We ran r2SCAN+rVV10 on ScInSi2O7 in C2 and found that its CBM effective mass is 0.54 m0. We ran DFT (PBEsol) on Cs2NiCl5 in I4mm and found that its CBM effective mass is 1.88 m0. When Na3Sr3Sb2Bi in P-62m is calculated with HSE06 hybrid DFT, the CBM effective mass is 0.11 m0. We ran r2SCAN meta-GGA on InGa4PAs4 in Imm2 and found that its CBM effective mass is 0.05 m0. We ran r2SCAN+D3(BJ) on a two-dimensional (2D) nanosheet of SiSe2 in P-4m2 (3 layers) and found that its CBM effective mass is 0.25 m0. We ran WC on ordered Rb2Se0.25S0.25Te0.5 in P2/m and found that its CBM effective mass is 0.30 m0. When ordered Al1.5Ga0.5Ge2O7 in P1 is calculated with DFT (PBEsol), the CBM effective mass is 0.36 m0. We ran HLE16 on AgCd2GaSe4 in I-42m and found that its CBM effective mass is 0.18 m0. We ran WC on BaMg2S3 in Immm and found that its CBM effective mass is 0.41 m0. We ran WC on ordered CdSiP1.5As0.5 in C2 and found that its CBM effective mass is 0.33 m0. We ran LDA (VWN) on Ge2AlTaO6 in R3 and found that its CBM effective mass is 1.70 m0. We ran r2SCAN meta-GGA on W2SnS5Te in Cm and found that its CBM effective mass is 1.29 m0. When Mg3ZnIn4As4Se4 in R3m is calculated with r2SCAN meta-GGA, the CBM effective mass is 0.08 m0. We ran LAK on ordered Ba2.5Sr0.5TaN3 in Amm2 and found that its CBM effective mass is 0.51 m0. We ran AM05+U on Ag3VSe4 in P-43m (remark: doubtful) and found that its CBM effective mass is 2.33 m0. When Cd3Zn3TeS3Se2 in Cm is calculated with r2SCAN meta-GGA, the CBM effective mass is 0.13 m0. When SrAg2Te2 in C2/c is calculated with r2SCAN+D3(BJ)-ATM (remark: doubtful), the CBM effective mass is 0.38 m0. We ran r2SCAN+D3(BJ) on ordered BiI2.5Br0.5 in P1 and found that its CBM effective mass is 0.63 m0. We ran r2SCAN+SOC on KCdSbCl6 in P312 and found that its CBM effective mass is 1.39 m0. We ran r2SCAN meta-GGA on MgZn2V2O8 in C2/m (remark: doubtful) and found that its CBM effective mass is 4.47 m0. When InBiS in C2/m is calculated with optB88-vdW, the CBM effective mass is 0.13 m0. When ordered Rb2Se0.5Te0.5 in R-3m is calculated with DFT (PBEsol), the CBM effective mass is 0.30 m0. We ran DFT-LDA on CaMgCu4Si2Se6Te2 in Cm and found that its CBM effective mass is 0.12 m0. We ran DFT (PBEsol) on LiMnCl3 in R-3 (remark: doubtful) and found that its CBM effective mass is 3.27 m0. When BiSeBr in P3m1 is calculated with r2SCAN+D3(BJ), the CBM effective mass is 0.34 m0. When KNaZnSe2 in C2/c is calculated with HSE06 hybrid DFT, the CBM effective mass is 0.24 m0. We ran HISS on a two-dimensional (2D) nanosheet of PbO in P63mc (1 layer) and found that its CBM effective mass is 0.55 m0. When ordered In0.25Ga0.75Se0.875S0.125 in Cm is calculated with r2SCAN+D4, the CBM effective mass is 0.16 m0. We ran r2SCAN meta-GGA on LiSc2NbN4 in Fmm2 and found that its CBM effective mass is 0.53 m0. When PbZrO3 in R-3 is calculated with r2SCAN meta-GGA, the CBM effective mass is 1.00 m0. When Rb2InBiBr6 in R3 is calculated with DFT (PBEsol), the CBM effective mass is 0.34 m0. We ran DFT-LDA on a two-dimensional (2D) nanosheet of PbAt2 in P63mc (4 layers) and found that its CBM effective mass is 0.16 m0.